Simulation summary

When PtIrSe4 in P2/m is calculated with r2SCAN+rVV10, the electric field gradient V_zz at Ir is 11.4 ×10²¹ V/m², the asymmetry parameter of the electric field gradient at Ir is 0.02, the size of the Ir NMR quadrupolar coupling C_Q is 224 MHz and the highest NQR transition frequency for Ir is 112 MHz.

We ran r2SCAN on FeCo2AuN in P4/mmm and found that its electric field gradient V_zz at Au is 2.14 ×10²¹ V/m², its asymmetry parameter of the electric field gradient at Au is 0.00, its size of the Au NMR quadrupolar coupling C_Q is 28.3 MHz and its highest NQR transition frequency for Au is 14.2 MHz.

We ran r2SCAN on Sr2YMnS5 in Cmc21 and found that its one-dimensional rms displacement of Sr atoms at 0 K is 0.046 angstrom, its one-dimensional rms displacement of Y atoms at 0 K is 0.041 angstrom, its one-dimensional rms displacement of Mn atoms at 0 K is 0.049 angstrom and its one-dimensional rms displacement of S atoms at 0 K is 0.056 angstrom.

When Ca2MgZnN in P4/mmm is calculated with r2SCAN, the asymmetry parameter of the electric field gradient at Ca is 0.12.